Calculations on outward diffusion of B at the Al-terminated Al3Ta(110) surface (1.4 B atoms/nm², from its most stable site 2.15 to 5 Å deep to that up to 2.15 Å deep) with rev-vdW-DF2 (remark: not checked against measurements) yield an Ea (overall, without ZPE) of 2.19 eV, a zero-point vibrational energy (ZPVE) correction to the barrier height of -0.05 eV and a frequency factor at 300 °C of 1.1e+13 s⁻¹.
With DFT-r2SCAN, we obtain for an O atom (bonded to 2 Ga and 1 Zn; 2.39 Å from the defect) at interstitial H (charge -1; as a hydroxyl; nearest metals Zn at 2.5 Å, In at 2.8 Å, In at 2.8 Å, Ga at 3.0 Å and Ga at 3.1 Å) in amorphous mixed oxide of indium, gallium and zinc in the atomic proportions 4:1:1 (remark: not checked against measurements; a learned potential made the glass; it may ionize in a larger cell; metals trap two of the electrons, and in HSE06 such forms are almost never as stable as charge +1; without the cell's charged background, about 0.2 eV higher per unit of positive charge; with the core hole its sign may differ) an initial-state chemical shift of the O 1s binding energy from its mean in the defect-free film of -0.41 eV and a defect-induced initial-state shift in the O 1s binding energy of the same atom of -0.68 eV.
With DFT-r2SCAN, we obtain for one sulfur atom per cell adsorbed on Si-terminated fluorite CoSi2(111) (cleaved so that the top layer lies 0.77 Å above the next layer, (Co), surface cell of 147 Å²) (remark: not checked against measurements) a share of surface-reflected electrons that conserve k∥ of 0.74 and a fraction of electrons reflected into a different band of 0.48.
With PBEsol (partly with r2SCAN force constants) + T-matrix, we obtain for hafnium at the boron position in BN (boron nitride) (space group F-43m, no. 216) (charge state +1) (remark: not checked against measurements; the defect's scattering is probably a little low; a weak resonance can come from the cell's size; from a small supercell, whose images affect the defect strongly) a resonance frequency for phonon scattering of 3.5 THz.
With DLPNO-CCSD(T)/CBS//B3LYP-D4 plus ωB97M-V/SMD solvation with no outer waters and a literature proton hydration energy, we obtain for the aqueous equilibrium [MoO2(C2H3O2)(OH)(H2O)2] ⇌ [MoO3(C2H3O2)]⁻ + 2 H2O + H⁺ (ligand, in any protonation state: acetate) (remark: the same calculation in ωB97M-V/SMD missed its lab check; the method's mean absolute error on like measurements is 4.4 log units) a pK_a at 25 °C of -1.1.
With HSE06-D3(BJ)//r2SCAN+rVV10, we obtain for HfCl4 adsorbed on a full inhibitor layer of ethanol (bound by EtOH + OH* → C2H5O* + H2O; 4.5 per nm²), less one molecule per cell, on hydroxylated monoclinic ZrO2 (-111) surface with a bridging OH density of 4.5 nm⁻² (1.33 nm² of surface per supercell) (remark: not checked against measurements; includes a rearrangement of the surface) an E_ads of the molecule (negative = bound) of -3.21 eV.
Calculations on the etch step (*Ge)2(*GeH)GeF + HCl(g) → (*Ge)(*GeH)GeClF + *GeH (HCl breaking the Ge-Ge back bond) on H/Ge(100)-(2×1) with H-Ge-Ge-H dimers (simulation box with 1.28 nm² in-plane area) with HSE06-D3(BJ)//r2SCAN+rVV10 (remark: r2SCAN+rVV10 missed its lab check on barriers) yield an activation energy from the adsorbed state of 1.63 eV, an E(TS) − E(separated reactants) of 1.20 eV, a back-reaction barrier of 1.27 eV and an effective barrier (largest energy rise from an earlier to a later state along the pathway) of 1.63 eV.
Calculations on migration of the Cl_O–Vac_O pair in theta-aluminum oxide (path: the lowest for long-range travel along one line, charge +3) with DFT-PBEsol (remark: not checked against measurements) yield a lowest principal value of the migration dipole tensor, P_saddle − ⟨P_ground⟩ with the ground state averaged over its orientations (positive when it dilates the lattice) of -11.8 eV, a middle eigenvalue of ΔP = P_saddle − ⟨P_ground state⟩, with ⟨ ⟩ the average over orientations (positive for lattice expansion) of 6.0 eV and a largest principal value of the saddle-point elastic dipole tensor relative to the orientationally averaged ground-state dipole tensor (positive for lattice expansion) of 13.9 eV.